Relaxed structures from a DFT study of ZnEt2 adsorbed on TiN(111), with a full layer of F in the places of the next N

They can include metastable forms and reference structures, such as a clean host or a free molecule. Learned potentials proposed many of the starting structures, and made any amorphous part.

A slab (C4F12H10N36O12Ti48Zn), relaxed in r2SCAN+rVV10 with the first 48 atoms held:
123
Lattice="10.3475 0 0 -5.1737 8.9612 0 0 0 33" pbc="T T F"
O 1.725 0 5
O 6.898 0 5
O -0.862 1.494 5
O 4.311 1.494 5
O 1.725 2.987 5
O 6.898 2.987 5
O -0.862 4.481 5
O 4.311 4.481 5
O -3.449 5.974 5
O 1.725 5.974 5
O -0.862 7.468 5
O 4.311 7.468 5
Ti 3.449 0 5.95
Ti 8.623 0 5.95
Ti 0.862 1.494 5.95
Ti 6.036 1.494 5.95
Ti -1.725 2.987 5.95
Ti 3.449 2.987 5.95
Ti 0.862 4.481 5.95
Ti 6.036 4.481 5.95
Ti -1.725 5.974 5.95
Ti 3.449 5.974 5.95
Ti -4.311 7.468 5.95
Ti 0.862 7.468 5.95
N 0 0 7.17
N 5.174 0 7.17
N 2.587 1.494 7.17
N 7.761 1.494 7.17
N 0 2.987 7.17
N 5.174 2.987 7.17
N -2.587 4.481 7.17
N 2.587 4.481 7.17
N 0 5.974 7.17
N 5.174 5.974 7.17
N -2.587 7.468 7.17
N 2.587 7.468 7.17
Ti 1.725 0 8.389
Ti 6.898 0 8.389
Ti -0.862 1.494 8.389
Ti 4.311 1.494 8.389
Ti 1.725 2.987 8.389
Ti 6.898 2.987 8.389
Ti -0.862 4.481 8.389
Ti 4.311 4.481 8.389
Ti -3.449 5.974 8.389
Ti 1.725 5.974 8.389
Ti -0.862 7.468 8.389
Ti 4.311 7.468 8.389
N 3.455 0.001 9.625
N 8.625 0.005 9.635
N 0.86 1.5 9.625
N 6.037 1.494 9.617
N -1.719 2.988 9.625
N 3.452 2.992 9.635
N 0.862 4.481 9.617
N 6.034 4.487 9.625
N -1.722 5.979 9.635
N 3.455 5.975 9.624
N -4.311 7.468 9.618
N 0.86 7.474 9.625
Ti 5.181 0.015 10.871
Ti 2.58 1.48 10.868
Ti 7.747 1.508 10.873
Ti 0.007 3.002 10.874
Ti 5.193 2.982 10.872
Ti 2.573 4.495 10.87
Ti 7.753 4.467 10.866
Ti 0.018 5.97 10.872
Ti 5.181 5.99 10.874
Ti -2.601 7.482 10.873
Ti 2.58 7.454 10.868
Ti -5.154 8.956 10.871
N 6.897 2.984 12.031
N 1.723 5.973 12.029
N -3.45 8.959 12.031
N 6.887 0.006 12.096
N -0.857 1.504 12.115
N 4.322 1.487 12.094
N 1.714 2.994 12.096
N -0.852 4.474 12.094
N 4.317 4.49 12.114
N 6.887 5.981 12.097
N -0.858 7.478 12.114
N 4.321 7.46 12.094
Ti 3.387 0.027 13.179
Ti 0.916 1.451 13.18
Ti 6.062 1.545 13.178
Ti 3.438 2.966 13.172
Ti 8.557 3.015 13.181
Ti 6.09 4.436 13.182
Ti 0.891 4.535 13.177
Ti -1.735 5.95 13.172
Ti 3.383 5.998 13.18
Ti 0.913 7.424 13.181
Ti -4.286 7.519 13.177
Ti 3.438 8.938 13.169
F 0.004 2.998 14.338
F 5.174 5.975 14.34
F 5.176 0.006 14.353
F 10.329 0.014 14.449
F 7.778 1.477 14.432
F 5.154 2.998 14.436
F 2.604 4.469 14.433
F -0.02 5.985 14.436
F -2.568 7.462 14.431
F 2.601 1.513 14.481
F -2.576 4.505 14.481
F 2.596 7.493 14.479
H 1.019 2.235 16.547
H 8.807 2.632 16.51
H -3.621 6.458 16.516
H 4.19 6.904 16.545
H -0.646 3.934 17.281
H 5.829 5.19 17.339
Zn 0.016 0.086 17.357
C 0.364 1.988 17.389
C -0.892 2.869 17.356
C 6.086 6.255 17.377
C 4.837 7.147 17.394
H 0.951 2.213 18.287
H -1.496 2.741 18.258
H -3.648 6.404 18.268
H 4.24 6.927 18.286

A slab (C4F12H10N36O12Ti48Zn), relaxed in r2SCAN+rVV10 with the first 48 atoms held:
123
Lattice="10.3475 0 0 -5.1737 8.9612 0 0 0 33" pbc="T T F"
O 1.725 0 5
O 6.898 0 5
O -0.862 1.494 5
O 4.311 1.494 5
O 1.725 2.987 5
O 6.898 2.987 5
O -0.862 4.481 5
O 4.311 4.481 5
O -3.449 5.974 5
O 1.725 5.974 5
O -0.862 7.468 5
O 4.311 7.468 5
Ti 3.449 0 5.95
Ti 8.623 0 5.95
Ti 0.862 1.494 5.95
Ti 6.036 1.494 5.95
Ti -1.725 2.987 5.95
Ti 3.449 2.987 5.95
Ti 0.862 4.481 5.95
Ti 6.036 4.481 5.95
Ti -1.725 5.974 5.95
Ti 3.449 5.974 5.95
Ti -4.311 7.468 5.95
Ti 0.862 7.468 5.95
N 0 0 7.17
N 5.174 0 7.17
N 2.587 1.494 7.17
N 7.761 1.494 7.17
N 0 2.987 7.17
N 5.174 2.987 7.17
N -2.587 4.481 7.17
N 2.587 4.481 7.17
N 0 5.974 7.17
N 5.174 5.974 7.17
N -2.587 7.468 7.17
N 2.587 7.468 7.17
Ti 1.725 0 8.389
Ti 6.898 0 8.389
Ti -0.862 1.494 8.389
Ti 4.311 1.494 8.389
Ti 1.725 2.987 8.389
Ti 6.898 2.987 8.389
Ti -0.862 4.481 8.389
Ti 4.311 4.481 8.389
Ti -3.449 5.974 8.389
Ti 1.725 5.974 8.389
Ti -0.862 7.468 8.389
Ti 4.311 7.468 8.389
N 3.455 0.001 9.625
N 8.626 0.004 9.636
N 0.86 1.499 9.625
N 6.036 1.494 9.617
N -1.719 2.988 9.625
N 3.452 2.991 9.636
N 0.863 4.481 9.617
N 6.034 4.486 9.625
N -1.722 5.979 9.635
N 3.455 5.975 9.625
N -4.311 7.468 9.617
N 0.86 7.473 9.625
Ti 5.183 0.014 10.873
Ti 2.579 1.48 10.869
Ti 7.747 1.507 10.873
Ti 0.009 3.001 10.871
Ti 5.193 2.981 10.871
Ti 2.573 4.493 10.872
Ti 7.752 4.468 10.868
Ti 0.019 5.969 10.873
Ti 5.183 5.988 10.874
Ti -2.602 7.482 10.871
Ti 2.579 7.454 10.866
Ti -5.155 8.956 10.872
N 6.897 2.985 12.03
N 1.722 5.971 12.029
N -3.451 8.959 12.031
N 6.887 0.006 12.094
N -0.857 1.503 12.115
N 4.322 1.487 12.096
N 1.713 2.992 12.094
N -0.851 4.474 12.096
N 4.317 4.49 12.114
N 6.887 5.979 12.095
N -0.856 7.477 12.115
N 4.322 7.461 12.096
Ti 3.386 0.024 13.18
Ti 0.915 1.451 13.179
Ti 6.067 1.545 13.179
Ti 3.437 2.967 13.173
Ti 8.559 3.012 13.181
Ti 6.09 4.435 13.182
Ti 0.894 4.528 13.178
Ti -1.738 5.954 13.169
Ti 3.382 5.999 13.181
Ti 0.92 7.425 13.181
Ti -4.282 7.517 13.178
Ti 3.434 8.939 13.173
F 5.181 0.005 14.341
F 5.172 5.977 14.337
F 10.33 0.013 14.433
F 7.781 1.483 14.436
F 0.003 2.992 14.353
F 5.154 2.997 14.434
F 2.607 4.469 14.436
F -0.019 5.981 14.43
F -2.568 7.457 14.449
F 2.595 1.512 14.482
F -2.568 4.506 14.483
F 2.601 7.489 14.483
H 6.208 4.808 16.533
H 5.346 7.248 16.537
H -0.288 7.579 16.512
H 4.055 1.058 16.572
H 4.644 4.987 17.316
C 4.559 0.567 17.408
H 5.615 0.854 17.357
C 5.698 5.278 17.377
C 5.875 6.802 17.387
Zn -2.635 7.405 17.353
C -0.798 8.005 17.383
H 4.151 1.006 18.322
H 6.105 4.821 18.282
H 5.395 7.223 18.277
H -0.304 7.559 18.255

A slab (C4F12H10N36O12Ti48Zn), relaxed in r2SCAN+rVV10 with the first 48 atoms held:
123
Lattice="10.3475 0 0 -5.1737 8.9612 0 0 0 33" pbc="T T F"
O 1.725 0 5
O 6.898 0 5
O -0.862 1.494 5
O 4.311 1.494 5
O 1.725 2.987 5
O 6.898 2.987 5
O -0.862 4.481 5
O 4.311 4.481 5
O -3.449 5.974 5
O 1.725 5.974 5
O -0.862 7.468 5
O 4.311 7.468 5
Ti 3.449 0 5.95
Ti 8.623 0 5.95
Ti 0.862 1.494 5.95
Ti 6.036 1.494 5.95
Ti -1.725 2.987 5.95
Ti 3.449 2.987 5.95
Ti 0.862 4.481 5.95
Ti 6.036 4.481 5.95
Ti -1.725 5.974 5.95
Ti 3.449 5.974 5.95
Ti -4.311 7.468 5.95
Ti 0.862 7.468 5.95
N 0 0 7.17
N 5.174 0 7.17
N 2.587 1.494 7.17
N 7.761 1.494 7.17
N 0 2.987 7.17
N 5.174 2.987 7.17
N -2.587 4.481 7.17
N 2.587 4.481 7.17
N 0 5.974 7.17
N 5.174 5.974 7.17
N -2.587 7.468 7.17
N 2.587 7.468 7.17
Ti 1.725 0 8.389
Ti 6.898 0 8.389
Ti -0.862 1.494 8.389
Ti 4.311 1.494 8.389
Ti 1.725 2.987 8.389
Ti 6.898 2.987 8.389
Ti -0.862 4.481 8.389
Ti 4.311 4.481 8.389
Ti -3.449 5.974 8.389
Ti 1.725 5.974 8.389
Ti -0.862 7.468 8.389
Ti 4.311 7.468 8.389
N 3.456 0.002 9.626
N 8.626 0.004 9.635
N 0.861 1.499 9.625
N 6.037 1.493 9.617
N -1.718 2.988 9.625
N 3.452 2.992 9.635
N 0.863 4.482 9.617
N 6.034 4.487 9.624
N -1.721 5.979 9.636
N 3.456 5.975 9.625
N -4.311 7.469 9.617
N 0.86 7.473 9.625
Ti 5.184 0.014 10.874
Ti 2.579 1.482 10.869
Ti 7.747 1.506 10.873
Ti 0.01 3.002 10.87
Ti 5.194 2.982 10.868
Ti 2.573 4.494 10.873
Ti 7.753 4.468 10.868
Ti 0.018 5.97 10.874
Ti 5.184 5.989 10.873
Ti -2.601 7.482 10.87
Ti 2.579 7.455 10.866
Ti -5.154 8.957 10.873
N 1.723 -0.001 12.031
N 6.898 2.984 12.029
N 1.722 5.972 12.033
N 6.888 0.007 12.093
N -0.856 1.504 12.114
N 4.322 1.487 12.096
N 1.714 2.993 12.092
N -0.851 4.476 12.098
N 4.317 4.491 12.113
N 6.887 5.979 12.092
N -0.855 7.477 12.117
N 4.323 7.462 12.097
Ti 3.385 0.022 13.181
Ti 0.917 1.455 13.18
Ti 6.067 1.545 13.177
Ti 3.436 2.967 13.172
Ti 8.561 3.011 13.18
Ti 6.089 4.436 13.175
Ti 0.895 4.526 13.177
Ti -1.741 5.956 13.173
Ti 3.384 6.001 13.183
Ti 0.923 7.429 13.183
Ti -4.277 7.516 13.176
Ti 3.433 8.939 13.173
F 5.179 0.012 14.348
F 5.187 5.974 14.339
F 10.332 0.016 14.426
F 7.781 1.485 14.435
F 0.002 2.993 14.354
F 5.157 3.001 14.434
F 2.607 4.469 14.434
F -0.013 5.983 14.422
F 2.602 1.512 14.481
F -2.583 4.501 14.482
F -2.572 7.457 14.452
F 2.603 7.489 14.487
H 4.901 7.519 16.476
H -0.722 7.855 16.477
H 4.375 4.992 16.562
H -1.233 5.335 16.634
H 3.127 5.978 17.313
C 4.18 5.685 17.384
C -1.465 6.034 17.444
Zn -3.347 6.464 17.362
C 5.117 6.899 17.353
H 0.519 6.968 17.351
C -0.539 7.254 17.371
H 4.915 7.543 18.217
H -0.674 7.916 18.229
H 4.291 5.114 18.309
H -1.276 5.479 18.37

A slab (C4F12H10N36O12Ti48Zn), relaxed in r2SCAN+rVV10 with the first 48 atoms held:
123
Lattice="10.3475 0 0 -5.1737 8.9612 0 0 0 33" pbc="T T F"
O 1.725 0 5
O 6.898 0 5
O -0.862 1.494 5
O 4.311 1.494 5
O 1.725 2.987 5
O 6.898 2.987 5
O -0.862 4.481 5
O 4.311 4.481 5
O -3.449 5.974 5
O 1.725 5.974 5
O -0.862 7.468 5
O 4.311 7.468 5
Ti 3.449 0 5.95
Ti 8.623 0 5.95
Ti 0.862 1.494 5.95
Ti 6.036 1.494 5.95
Ti -1.725 2.987 5.95
Ti 3.449 2.987 5.95
Ti 0.862 4.481 5.95
Ti 6.036 4.481 5.95
Ti -1.725 5.974 5.95
Ti 3.449 5.974 5.95
Ti -4.311 7.468 5.95
Ti 0.862 7.468 5.95
N 0 0 7.17
N 5.174 0 7.17
N 2.587 1.494 7.17
N 7.761 1.494 7.17
N 0 2.987 7.17
N 5.174 2.987 7.17
N -2.587 4.481 7.17
N 2.587 4.481 7.17
N 0 5.974 7.17
N 5.174 5.974 7.17
N -2.587 7.468 7.17
N 2.587 7.468 7.17
Ti 1.725 0 8.389
Ti 6.898 0 8.389
Ti -0.862 1.494 8.389
Ti 4.311 1.494 8.389
Ti 1.725 2.987 8.389
Ti 6.898 2.987 8.389
Ti -0.862 4.481 8.389
Ti 4.311 4.481 8.389
Ti -3.449 5.974 8.389
Ti 1.725 5.974 8.389
Ti -0.862 7.468 8.389
Ti 4.311 7.468 8.389
N 3.451 0.005 9.635
N 8.629 0.001 9.624
N 0.863 1.494 9.617
N 6.034 1.5 9.626
N -1.722 2.992 9.636
N 3.455 2.988 9.625
N 0.86 4.487 9.626
N 6.037 4.481 9.617
N -1.718 5.975 9.625
N 3.451 5.979 9.635
N -4.314 7.474 9.625
N 0.862 7.468 9.617
Ti 0.007 0.016 10.873
Ti 2.573 1.508 10.873
Ti 7.754 1.48 10.869
Ti 0.019 2.981 10.871
Ti 5.181 3.003 10.87
Ti 2.58 4.467 10.868
Ti 7.747 4.494 10.874
Ti 0.007 5.99 10.875
Ti 5.192 5.968 10.873
Ti -2.594 7.453 10.864
Ti 2.572 7.482 10.869
Ti 0.018 8.956 10.873
N 1.724 2.984 12.031
N 6.899 5.97 12.029
N 1.723 8.96 12.03
N 1.714 0.007 12.096
N -0.852 1.486 12.094
N 4.316 1.505 12.114
N 6.888 2.994 12.098
N -0.858 4.492 12.117
N 4.322 4.474 12.093
N 1.713 5.98 12.096
N -0.851 7.46 12.094
N 4.317 7.478 12.113
Ti 8.558 0.024 13.179
Ti 0.887 1.547 13.18
Ti 6.087 1.451 13.18
Ti 3.387 3.016 13.18
Ti 8.616 2.963 13.173
Ti 0.914 4.435 13.182
Ti 6.062 4.532 13.179
Ti -1.791 6.004 13.185
Ti 3.437 5.953 13.17
Ti -4.255 7.423 13.177
Ti 0.892 7.52 13.178
Ti -1.734 8.937 13.17
F 0.008 5.981 14.348
F -5.171 8.955 14.344
F 5.153 0.011 14.438
F 2.612 1.483 14.427
F -0.02 2.999 14.441
F 5.176 2.993 14.353
F -2.567 4.465 14.426
F 5.148 5.993 14.435
F 2.607 7.458 14.435
F 7.767 1.516 14.476
F 2.598 4.504 14.48
F -2.582 7.503 14.493
H 1.135 1.211 16.494
H 6.567 5.461 16.535
H -1.33 6.264 16.513
H 9.045 0.359 16.572
H -1.105 1.936 17.324
H -1.53 4.708 17.307
C 0.711 0.705 17.368
C 9.535 0.882 17.396
C -1.801 5.768 17.365
C -3.32 5.973 17.386
Zn -3.881 7.822 17.351
H 1.159 1.203 18.236
H 9.102 0.492 18.32
H 6.6 5.497 18.276
H -1.327 6.171 18.263

A slab (C4F12H10N36O12Ti48Zn), relaxed in rev-vdW-DF2 with the first 48 atoms held:
123
Lattice="10.362 0 0 -5.181 8.9737 0 0 0 33.0462" pbc="T T F"
O 1.727 0 5.007
O 6.908 0 5.007
O -0.863 1.496 5.007
O 4.317 1.496 5.007
O 1.727 2.991 5.007
O 6.908 2.991 5.007
O -0.863 4.487 5.007
O 4.317 4.487 5.007
O -3.454 5.982 5.007
O 1.727 5.982 5.007
O -0.863 7.479 5.007
O 4.317 7.479 5.007
Ti 3.454 0 5.958
Ti 8.635 0 5.958
Ti 0.863 1.496 5.958
Ti 6.045 1.496 5.958
Ti -1.727 2.991 5.958
Ti 3.454 2.991 5.958
Ti 0.863 4.487 5.958
Ti 6.045 4.487 5.958
Ti -1.727 5.982 5.958
Ti 3.454 5.982 5.958
Ti -4.317 7.479 5.958
Ti 0.863 7.479 5.958
N 0 0 7.18
N 5.181 0 7.18
N 2.591 1.496 7.18
N 7.772 1.496 7.18
N 0 2.991 7.18
N 5.181 2.991 7.18
N -2.591 4.487 7.18
N 2.591 4.487 7.18
N 0 5.982 7.18
N 5.181 5.982 7.18
N -2.591 7.479 7.18
N 2.591 7.479 7.18
Ti 1.727 0 8.401
Ti 6.908 0 8.401
Ti -0.863 1.496 8.401
Ti 4.317 1.496 8.401
Ti 1.727 2.991 8.401
Ti 6.908 2.991 8.401
Ti -0.863 4.487 8.401
Ti 4.317 4.487 8.401
Ti -3.454 5.982 8.401
Ti 1.727 5.982 8.401
Ti -0.863 7.479 8.401
Ti 4.317 7.479 8.401
N 3.459 0.001 9.639
N 8.637 0.004 9.647
N 0.862 1.501 9.639
N 6.045 1.496 9.633
N -1.722 2.992 9.639
N 3.456 2.995 9.648
N 0.864 4.488 9.633
N 6.043 4.492 9.639
N -1.725 5.987 9.648
N 3.459 5.983 9.639
N -4.317 7.479 9.633
N 0.862 7.483 9.639
Ti 5.188 0.013 10.886
Ti 2.585 1.485 10.881
Ti 7.76 1.507 10.885
Ti 0.007 3.004 10.887
Ti 5.196 2.986 10.885
Ti 2.579 4.498 10.884
Ti 7.765 4.476 10.88
Ti 0.015 5.978 10.885
Ti 5.188 5.995 10.887
Ti -2.602 7.489 10.885
Ti 2.585 7.468 10.881
Ti -5.165 8.969 10.883
N 6.899 0.005 12.11
N -0.859 1.503 12.127
N 4.326 1.491 12.109
N 1.719 2.997 12.109
N 6.907 2.989 12.058
N -0.855 4.482 12.108
N 4.322 4.495 12.127
N 1.726 5.982 12.058
N 6.9 5.987 12.11
N -0.859 7.486 12.127
N 4.325 7.473 12.107
N -3.454 8.973 12.058
Ti 3.405 0.022 13.197
Ti 0.907 1.462 13.196
Ti 6.066 1.536 13.196
Ti 3.444 2.974 13.194
Ti 8.584 3.014 13.197
Ti 0.886 4.529 13.196
Ti 6.088 4.452 13.198
Ti -1.736 5.962 13.194
Ti 3.402 6.003 13.197
Ti 0.906 7.444 13.198
Ti -4.296 7.518 13.193
Ti 3.444 8.954 13.191
F 5.184 0.005 14.401
F 0.003 2.998 14.389
F 5.182 5.985 14.389
F 10.349 0.01 14.474
F 2.599 1.508 14.504
F 7.787 1.485 14.466
F 5.169 3.001 14.468
F -2.582 4.501 14.503
F 2.605 4.481 14.466
F -0.013 5.993 14.468
F -2.577 7.476 14.465
F 2.598 7.495 14.504
H 0.978 2.167 16.72
H 8.776 2.539 16.677
H -3.565 6.403 16.665
H 4.243 6.811 16.715
C -0.948 2.781 17.54
H -0.719 3.86 17.478
H 5.918 5.096 17.476
C 6.16 6.172 17.533
C 0.329 1.924 17.579
C 4.894 7.044 17.575
Zn -5.155 8.97 17.569
H 8.799 2.635 18.44
H -3.579 6.314 18.43
H 0.921 2.171 18.476
H 4.298 6.8 18.471

A slab (C4F12H10N36O12Ti48Zn), relaxed in vdW-DF2 with the first 48 atoms held:
123
Lattice="10.6041 0 0 -5.3021 9.1834 0 0 0 33.8184" pbc="T T F"
O 1.768 0 5.124
O 7.069 0 5.124
O -0.883 1.531 5.124
O 4.418 1.531 5.124
O 1.768 3.061 5.124
O 7.069 3.061 5.124
O -0.883 4.592 5.124
O 4.418 4.592 5.124
O -3.535 6.122 5.124
O 1.768 6.122 5.124
O -0.883 7.653 5.124
O 4.418 7.653 5.124
Ti 3.534 0 6.098
Ti 8.837 0 6.098
Ti 0.883 1.531 6.098
Ti 6.186 1.531 6.098
Ti -1.768 3.061 6.098
Ti 3.534 3.061 6.098
Ti 0.883 4.592 6.098
Ti 6.186 4.592 6.098
Ti -1.768 6.122 6.098
Ti 3.534 6.122 6.098
Ti -4.418 7.653 6.098
Ti 0.883 7.653 6.098
N 0 0 7.348
N 5.302 0 7.348
N 2.651 1.531 7.348
N 7.953 1.531 7.348
N 0 3.061 7.348
N 5.302 3.061 7.348
N -2.651 4.592 7.348
N 2.651 4.592 7.348
N 0 6.122 7.348
N 5.302 6.122 7.348
N -2.651 7.653 7.348
N 2.651 7.653 7.348
Ti 1.768 0 8.597
Ti 7.069 0 8.597
Ti -0.883 1.531 8.597
Ti 4.418 1.531 8.597
Ti 1.768 3.061 8.597
Ti 7.069 3.061 8.597
Ti -0.883 4.592 8.597
Ti 4.418 4.592 8.597
Ti -3.535 6.122 8.597
Ti 1.768 6.122 8.597
Ti -0.883 7.653 8.597
Ti 4.418 7.653 8.597
N 3.539 0.001 9.861
N 8.839 0.004 9.868
N 0.883 1.535 9.861
N 6.186 1.531 9.856
N -1.763 3.062 9.861
N 3.536 3.065 9.869
N 0.884 4.593 9.856
N 6.184 4.596 9.861
N -1.766 6.126 9.869
N 3.539 6.123 9.861
N -4.418 7.653 9.856
N 0.882 7.657 9.861
Ti 5.308 0.012 11.139
Ti 2.646 1.52 11.134
Ti 7.942 1.542 11.138
Ti 0.005 3.073 11.14
Ti 5.316 3.056 11.138
Ti 2.639 4.603 11.136
Ti 7.947 4.581 11.132
Ti 0.014 6.119 11.138
Ti 5.308 6.134 11.14
Ti 2.646 7.642 11.134
Ti -2.662 7.664 11.138
Ti -5.287 9.179 11.135
N 7.062 0.004 12.393
N -0.881 1.537 12.408
N 4.425 1.528 12.391
N 1.761 3.066 12.392
N 7.069 3.058 12.353
N -0.877 4.588 12.391
N 4.422 4.597 12.408
N 1.766 6.122 12.353
N 7.063 6.126 12.393
N 4.425 7.649 12.39
N -0.881 7.659 12.409
N -3.535 9.182 12.354
Ti 3.495 0.02 13.5
Ti 0.92 1.504 13.499
Ti 6.201 1.563 13.5
Ti 3.526 3.045 13.498
Ti 8.794 3.083 13.502
Ti 0.902 4.626 13.5
Ti 6.224 4.563 13.502
Ti -1.776 6.103 13.498
Ti 3.492 6.14 13.501
Ti 0.919 7.626 13.502
Ti -4.403 7.684 13.496
Ti 3.526 9.165 13.494
F 5.303 0.003 14.722
F 0.003 3.068 14.707
F 5.302 6.122 14.707
F 10.594 0.008 14.782
F 2.656 1.54 14.809
F 7.965 1.52 14.771
F 5.293 3.07 14.775
F -2.645 4.604 14.809
F 2.663 4.587 14.773
F -0.011 6.131 14.775
F -2.64 7.654 14.771
F 2.658 7.667 14.809
H -3.647 6.596 16.939
H 0.946 2.205 17.021
H 8.976 2.524 16.965
H 4.396 6.961 17.035
H -0.793 3.87 17.738
H 6.12 5.273 17.747
C -1.002 2.796 17.819
C 6.345 6.345 17.809
C 0.303 1.961 17.874
C 5.052 7.197 17.88
Zn -5.269 9.17 17.873
H 8.997 2.651 18.718
H -3.634 6.492 18.694
H 0.876 2.222 18.769
H 4.488 6.945 18.783
